Calculated properties

r2SCAN+rVV10//rev-vdW-DF2 run on the reaction Rh(CH2CHCH2)2* + O* → Rh(CH2CHCH2)* + CH2CH(CH2)O* on Rh(100) (remark: the same calculation in rev-vdW-DF2 missed its lab check; only an estimate, as no saddle converged) finished: activation energy relative to the separately adsorbed reactants = 1.39 eV
r2SCAN+rVV10//rev-vdW-DF2 run on reaction Si3H8* + Cl* → SiH3SiH2SiH2* + HCl* on Si-terminated IrSi(011) (axes b < a < c) precovered with 7.6 Cl per nm², supercell area of 1.57 nm² (remark: the same calculation in rev-vdW-DF2 missed its lab check on clean surfaces' barriers; the layer rearranges into a higher form than its reference, and a lower one may exist) finished: activation energy relative to the separately adsorbed reactants = 1.42 eV
rev-vdW-DF2 run on reaction Ir(MeCp)(chd)* + O* → Ir(MeCp)* + cyclo[CH(O)CHCH2CH2CHCH]* on Ir(111) precovered with 5.0 O per nm², 1.61 nm² cell, chd: 1,3-cyclohexadiene (remark: this method missed its lab check on clean surfaces' barriers; the path may rise further; only an estimate, as no saddle converged) finished: activation energy relative to the separately adsorbed reactants = 0.89 eV
r2SCAN+rVV10//rev-vdW-DF2 run on reaction Ti(N(CH3)2)2Cl2* + H* → Ti(N(CH3)2)Cl2* + HN(CH3)2* on Si-terminated C49-TiSi2(021) (axes a < c < b) (remark: the same calculation in rev-vdW-DF2 missed its lab check) finished: activation energy relative to the separately adsorbed reactants = 1.97 eV
optB88-vdW//rev-vdW-DF2 run on reaction AlH₃* + CuI* → AlH₃I* + Cu* on Al/Cu-terminated η2-CuAl(001) (axes b < c < a) (remark: the same calculation in rev-vdW-DF2 missed its lab check) finished: activation energy relative to the separately adsorbed reactants = 0.75 eV
r2SCAN+rVV10//rev-vdW-DF2 run on elementary step Ta(CH₃)₃Cl₂(ads) + H(ads) → Ta(CH₃)₃Cl(ads) + HCl(ads) on Si-terminated TaSi₂(101̄2) at a precoverage of 13.8 H nm⁻², supercell area of 1.53 nm² (remark: the same calculation in rev-vdW-DF2 missed its lab check on clean surfaces' barriers; the surface itself rearranges; the layer rearranges into a higher form than its reference, and a lower one may exist) finished: activation energy relative to the separately adsorbed reactants = 2.22 eV
rev-vdW-DF2 run on surface reaction Ti(CH₃)Cl₃* + Al* → Ti(CH₃)Cl₂* + AlCl* on the Al-terminated Al₃Ti(110) surface (remark: this method missed its lab check) finished: activation energy relative to the separately adsorbed reactants = 0.71 eV
rev-vdW-DF2 run on reaction Ru(EtCp)(dmpd)* + O* → Ru(EtCp)* + CH3C(CH2)CHC(CH3)CH2O* on Ru(0001) precovered with 5.0 O per nm², 1.59 nm² cell, dmpd: 2,4-dimethylpentadienyl (remark: this method missed its lab check on clean surfaces' barriers; the path may rise further; only an estimate, as no saddle converged) finished: activation energy relative to the separately adsorbed reactants = 2.79 eV